Calculated properties

r2SCAN meta-GGA gives triclinic BaGe₇P₁₀ (P1, triclinic) (remark: doubtful) a hole effective mass (harmonic mean over directions) of 0.667 mₑ.
r²SCAN+D3(BJ) predicts that triclinic C₁₀H₆O₂ (P-1, triclinic) has a hole effective mass (harmonic mean over directions) of 1.633 mₑ.
r2SCAN meta-GGA predicts that rhombohedral LiZnSeH (R-3m, rhombohedral) has a hole effective mass (harmonic mean over directions) of 0.543 mₑ.
r2SCAN meta-GGA predicts that orthorhombic Ag₃CuSe₂ (Ibam, orthorhombic) (remark: doubtful) has a hole effective mass (harmonic mean over directions) of 1.024 mₑ.
optPBE-vdW predicts that YCoZn4 (F-43m) (at 10 GPa) (remark: doubtful: the gap is so narrow that the bands may be inverted) has a hole effective mass (harmonic mean over directions) of 0.178 mₑ.
TASK gives cinnabar (HgS) a hole effective mass (harmonic mean over directions) of 1.268 mₑ.
DFT (PBEsol) gives tetragonal Ta₄Ru₂NiPdSn₄ (I-4, tetragonal) a hole effective mass (harmonic mean over directions) of 0.549 mₑ.
rev-vdW-DF2 predicts that monoclinic In₂Se₅ (Cc, monoclinic) (uniaxially strained by -3% along [100]) has a hole effective mass (harmonic mean over directions) of 0.964 mₑ, a total energy per atom referenced to zero strain of 3.782 meV/atom and a uniaxial stress (tension positive) of -1.471 GPa.
vdW-DF3-opt2 gives tetragonal Na₃NbO₈ (I-42m, tetragonal) (remark: doubtful) a hole effective mass (harmonic mean over directions) of 4.913 mₑ.
r²SCAN-L gives C6H9N3S2 (P21) (+1.2% biaxial strain in the (001) plane) (remark: doubtful) a hole effective mass (harmonic mean over directions) of 8.361 mₑ.
AM05 gives rhombohedral Ba₂LaTaO₆ (R-3, rhombohedral) a hole effective mass (harmonic mean over directions) of 1.892 mₑ.
r²SCAN+rVV10 predicts that rhombohedral Pb₂CaB₆O₁₂ (R-3, rhombohedral) (-1.5% (0001) biaxial strain) has a hole effective mass (harmonic mean over directions) of 1.514 mₑ, a total energy per atom referenced to zero strain of 3.784 meV/atom and a mean in-plane normal stress in the tension-positive convention of -3.187 GPa.